{"formula": "Y4O5S", "sg": "P-3m1", "case": "wavelength: 266, thickness: 1000, diameter: 30, bias: 2, gap: HSE06, bands: semilocal", "xc": "AMSET (on r2SCAN's bands)", "mobility of electrons in the photodiode [cm²/(V s)]": 36.9, "mobility of holes in the photodiode [cm²/(V s)]": 15.4}
{"formula": "Ca3NdO4 (calcium neodymium oxide)", "sg": "Pm-3m", "xc": "r²SCAN", "width of the clear window above the lowest plasmon [eV]": 3.12, "width of the hyperbolic range of photon energy [eV]": 0.00, "chroma C*": 102, "lightness L*": 66, "redness a*": 25, "yellowness b*": 99}